compound & system & theory & remark & result \\
\hline
a-InGaZnO (In:Ga:Zn = 5:1:3) & O atom (bonded to 4 In; 3.04 Å from the defect) at interstitial H (charge -1; as H on metal; nearest metals In at 2.0 Å, In at 2.0 Å, Zn at 2.6 Å, Zn at 3.0 Å and Ga at 3.2 Å) & r2SCAN meta-GGA & such values missed their lab check; a learned potential made the glass; usually not the lowest form at this charge & ¹⁷O quadrupole coupling C_Q (eQV_zz/h) -2.39 MHz; η (EFG) 0.79 \\
a-GaZnO (Ga:Zn = 1:2) & O atom (bonded to 1 Ga and 3 Zn; 3.38 Å from the defect) at an O vacancy (charge 0; the missing O was bonded to 1 Ga and 3 Zn; nearest metals Zn at 1.6 Å, Zn at 1.7 Å, Ga at 1.8 Å, Zn at 2.3 Å and Zn at 3.5 Å) & HSE06 on r2SCAN geometries & such values missed their lab check; a learned potential made the glass & ¹⁷O quadrupole coupling C_Q (eQV_zz/h) -3.72 MHz \\